Computed values

When Hg5Se4Te [Immm] is calculated with PBEsol, the V/N is 23.8 Å³ per atom. We ran r2SCAN on Ag5FCl4 [I4/mmm] and found that its unit-cell edge length a is 8.997 Å, its c-axis length is 5.266 Å, its calculated density is 5.455 g cm⁻³, its ⟨dNN⟩ is 2.536 Å, its shortest bond length from F to its first coordination sphere is 2.434 Å and its d_max from F to its first coordination shell is 2.633 Å.